formula, space group, theory, V_zz(Ir) [×10²¹ V/m²], electric field gradient asymmetry η at the iridium nucleus
CGe2Ir2La2, C2/m, DFT-r2SCAN, -5.59, 0.68